According to r2SCAN meta-GGA, orthorhombic Th3GeC (No. 63) has an atomic volume of 24.5 Å³/atom.
At the GGA-PBEsol level, Ca3Hg4Po (R-3m) shows an atomic volume of 27.2 Å³/atom.
According to linear response in PBEsol, LaPdP (P63/mmc) has a λep of 0.19.
At the anisotropic Eliashberg theory in PBEsol level, orthorhombic Ba2BeSi3 (No. 44) shows a superconducting transition temperature from anisotropic Eliashberg theory of 0.7 K.
At the r2SCAN meta-GGA level, Ta3W5ReRu (P4mm) shows a width of the hyperbolic energy window of 0.00 eV, a C* value in CIELAB colour space of 4, a lightness L* of 78, an a* (redness/greenness) of 3, a CIE b* of 2 and a minimum principal-axis plasma energy ħω_p,min of 3.10 eV.
At the r2SCAN with independent particles and HSE06's gap, at long wavelengths level, K3Hg6Sn4F23 (C2/m) shows a static birefringence Δn (IPA) of 0.390 and an index of refraction n(λ → ∞) at the independent-particle level of 1.76.
At the r2SCAN meta-GGA level, CaRhH7 (Imm2) shows a differential Raman cross-section per unit volume of the most intense peak between 1800 and 2800 cm⁻¹ of 504.0 10⁻⁹ per cm and steradian.
According to r2SCAN meta-GGA, tetragonal PtInAl (No. 129) has a formation energy from the elements of -0.78 eV per atom.
According to isotropic Eliashberg theory in PBEsol, cubic HfTc2Sb (No. 225) has a superconducting Tc within the isotropic approximation to Eliashberg theory of 0.0 K.
According to HSE06 hybrid DFT, trigonal Ag2SnBr6 (No. 162) has a theoretical electronic band gap of 0.49 eV.
At the r2SCAN+rVV10 level, tetragonal Rb2TiOCl4 (No. 99) shows a formation energy from the elements of -2.40 eV per atom.
At the r2SCAN+rVV10 level, Hf2CuGaSb2 (P-4m2) shows a magnetization M of 0.00 μB per atom.
At the r2SCAN meta-GGA level, tetragonal PrCu2Si2 (No. 139) shows a formation energy from the elements of -0.61 eV per atom.
According to strained cells' levels (r2SCAN, without spin-orbit coupling), Ga2Al4O9 (P-3c1) (temperature: 300, bands: hse06, carriers: holes, doping: 19) has a deformation potential constant for holes of 1.5 eV.
At the an independent-particle absorption spectrum (r2SCAN, shifted to G0W0's gap) level, antifluorite Mg2Ge (Fm-3m) (remark: on G0W0's gap) shows a birefringence at 1064 nm of 0.000 and a n at 1064 nm of 3.74. In experiments on it, the refractive index is 3.9 (at 550 nm, approximate value).
According to r2SCAN meta-GGA, orthorhombic BeH2S2 (No. 43) has an atomic volume of 14.2 Å³/atom.
At the DD-r2SCANH with spin-orbit coupling level, CsSiPTe (C2) shows a smallest vertical gap relative to the band gap Eg, both from DD-r2SCANH of 0.04 eV.
At the r2SCAN with independent particles and HSE06's gap level, Hg3GeF6 (Cmmm) shows a difference in optical absorption threshold between polarizations of 1.82 eV.
At the r2SCAN+D4, averaged at 300 K level, CuI (P3m1) shows a ⟨mh*⟩ of 2.47 m₀. In the lab, CuI (γ, F-43m) shows a hole mass of 1.4 m_e.
At the r2SCAN, from the Fermi surface level, orthorhombic TaSi (No. 63) shows a mean plasma energy ħω_p of 5.83 eV.
According to anisotropic Eliashberg theory in PBEsol, cubic ZrTc2 (No. 227) has a superconducting transition temperature from anisotropic Eliashberg theory of 19.6 K. Measurements on ZrTc2 (C14, P63/mmc) find a superconducting temperature of 7.6 K.
At the r2SCAN+rVV10 level, HgTl3Bi (Cmmm) shows an atomic volume of 29.1 Å³/atom.
At the r2SCAN+rVV10 level, monoclinic K5Ti3O6F5 (No. 4) shows a lowest optical phonon frequency at Γ of 19 cm^-1 and a max. Gamma-point phonon frequency (incl. LO/TO splitting) of 908 cm^-1.
At the r2SCAN+rVV10 level, monoclinic LiAl2Se3I (No. 8) shows a theoretical band gap volume deformation potential of -0.92 eV, a pressure coefficient of the energy gap (dE_g/dp) of 31.3 meV per GPa and a theoretical derivative of the smallest direct bandgap with respect to ln V of 0.88 eV.
At the r2SCAN meta-GGA level, tetragonal MgRhH2 (No. 123) shows a magnetization M of 0.00 μB per atom.
According to r2SCAN meta-GGA, cubic KTcO3 (No. 221) has a magnetization M of 0.00 μB per atom.
At the r2SCAN meta-GGA level, Li2ReO3 (R-3c) shows a theoretical electronic band gap of 1.34 eV.
According to r2SCAN meta-GGA, rhombohedral CaTi(BO3)2 (No. 148) has an atomic volume of 10.4 Å³/atom.
According to DD-r2SCANH with spin-orbit coupling, Zn6SiO8 (P-42m) has a smallest vertical gap relative to the band gap Eg, both from DD-r2SCANH of 0.05 eV.
At the HSE06 hybrid DFT level, orthorhombic NaCdAs (No. 29) shows a theoretical minimum direct band gap of 0.86 eV.
At the r2SCAN meta-GGA level, orthorhombic RbLiHfF6 (No. 62) shows a density of 4.51 g/cm3, an energy above the convex hull of competing phases of 14 meV atom⁻¹ and a crystal binding energy relative to isolated atoms of 5.25 eV per atom.
According to r2SCAN meta-GGA, orthorhombic LaGeH (No. 63) has a magnetization M of 0.00 μB per atom.